First-principles data

Task: estimate the LAK ΔSCF on r²SCAN geometries result for an Al atom (bonded to 7 Ti at 2.73 to 2.89 Å and 2 Hf at 2.76 to 3.02 Å; in the electrode's outer plane) in a stack of amorphous HfO2 sandwiched between Ti3AlC(001) electrodes (remark: atoms' shifts narrowly missed their lab check; one small model of the interface; the stack's own moments are left out).
Answer: core-level Al 2p binding energy (from the Fermi level, calibrated to one measured line) 71.64 eV